Computed values

aqueous Si-N bond scission in Si(NH₂)₃-NHSi(OH)₃ (a cluster representing silicon nitride) by HF in the presence of H₃O⁺, associative route in 1 M pre-associated etchant with 3 extra explicit solvent waters
functional: r²SCAN-D4/SMD//B3LYP-D4
remark: this method missed its lab check
Gibbs energy of the eighth transition state relative to the separated reactants (Si-N breaks, 25 °C): -114.1 kJ/mol
Gibbs energy ΔG of the post-reactive complex relative to the reactants at infinite separation (25 °C): -192.0 kJ/mol